Simulation summary

GGA-PBEsol predicts that the neutral point defect Vac_O (next to 2 Hf) in Ba2HfO4 (I4/mmm) (supercell size: 35 atoms, reference: pure elements) has a formation enthalpy of 6.65 eV.
GGA-PBE gives Zn substituting for Cu (next to 8 Ni and 4 Sn) in Ni3AgCu2Sn2 (Cmmm) (12.5% Zn) a length of lattice vector a of 8.147 Å, a cell length b of 14.17 Å, a lattice parameter c of 4.044 Å, a mean dopant-site bond length (CN = 12) of 2.712 Å and a volume change per atom of 0.743 %.
GGA-PBEsol gives the (1 1 1) surface plane of L12 MnPt3 (Pm-3m) (11.2 Å slab) a WF of 5.33 eV.
PBE+D3(BJ) predicts that a sheet of Y2Bi2Se3Te3 (Cm) (1 layer) has a formation energy from the elements of -0.92 eV/atom.